DFT-PBEsol predicts that Ca substituting for Al at the (10-14) twin boundary in corundum Al2O3 (charge -1, one solute atom per 0.67 nm²) (remark: not checked against measurements; no finite-size charge correction; the two grains differ in potential) has a segregation energy at the most stable site, relative to a substitutional site in bulk Al2O3 (negative = favorable segregation) of -1.72 eV.